Within PET-OMAD-S (machine-learned potential), trigonal Al<sub>3</sub>Ga<sub>2</sub>InP<sub>6</sub> (P3m1) is found to have a shear modulus (Hill average) of 38.95 GPa, a Young's modulus (Hill average) of 100.1 GPa, an elastic constant C11 of 132.6 GPa, an elastic constant C12 of 56.22 GPa, an elastic constant C13 of 40.69 GPa and an elastic constant C33 of 158.7 GPa.

Within PET-OMat-S (machine-learned potential), cubic CuFeHf<sub>2</sub> (Fm-3m) is found to have a shear modulus (Hill average) of 44.20 GPa, a Young's modulus (Hill average) of 120.3 GPa, an elastic constant C11 of 192.6 GPa, an elastic constant C12 of 119.3 GPa, an elastic constant C44 of 50.12 GPa and a Poisson's ratio (Hill average) of 0.360.

tetragonal SnIn<sub>2</sub>Se (I-42d) was studied in PET-OMAD-S (machine-learned potential), where its shear modulus (Hill average) equals 13.20 GPa, its Young's modulus (Hill average) equals 35.61 GPa, its elastic constant C11 equals 49.50 GPa, its elastic constant C12 equals 35.21 GPa, its elastic constant C13 equals 33.09 GPa and its elastic constant C33 equals 51.27 GPa.

Eu6STe5 (C2/m) was studied in MACE-MPA-0 (machine-learned potential), where its shear modulus (Hill average) equals 25.26 GPa, its Young's modulus (Hill average) equals 62.58 GPa, its Poisson's ratio (Hill average) equals 0.238, its longitudinal speed of sound in a polycrystal equals 3.337 km/s, its transverse speed of sound in a polycrystal equals 1.955 km/s and its elastic Debye temperature equals 201.0 K.

Within PET-OMAD-S (machine-learned potential), hexagonal BiAlCu (P6<sub>3</sub>mc) is found to have a shear modulus (Hill average) of 17.53 GPa, a Young's modulus (Hill average) of 47.89 GPa, an elastic constant C11 of 94.36 GPa, an elastic constant C12 of 47.44 GPa, an elastic constant C13 of 41.33 GPa and an elastic constant C33 of 87.63 GPa.

tetragonal Al<sub>4</sub>NP<sub>2</sub>As (P-4m2) was studied in PET-OMat-S (machine-learned potential), where its shear modulus (Hill average) equals 49.43 GPa, its Young's modulus (Hill average) equals 125.7 GPa, its elastic constant C11 equals 168.9 GPa, its elastic constant C12 equals 46.66 GPa, its elastic constant C13 equals 69.90 GPa and its elastic constant C33 equals 117.3 GPa.

Within PET-MAD-S 1.6+D3(BJ) (machine-learned potential), monoclinic Ga<sub>2</sub>CuAuTeSe<sub>3</sub> (Cm) is found to have a shear modulus (Hill average) of 22.67 GPa, a Young's modulus (Hill average) of 60.40 GPa, a highest zone-centre vibration of the computed cell of 247.3 cm⁻¹, an energy of mixing from AuCuGa2Te4 and AuCuGa2Se4 in the I-42m structure of 5.383 meV/atom, a Poisson's ratio (Hill average) of 0.332 and a longitudinal speed of sound in a polycrystal of 3.693 km/s.

cubic Al<sub>2</sub>CuRu (Fm-3m) was studied in PET-OMat-S (machine-learned potential), where its shear modulus (Hill average) equals 47.98 GPa, its Young's modulus (Hill average) equals 130.8 GPa, its elastic constant C11 equals 177.8 GPa, its elastic constant C12 equals 149.1 GPa, its elastic constant C44 equals 101.0 GPa and its Poisson's ratio (Hill average) equals 0.363.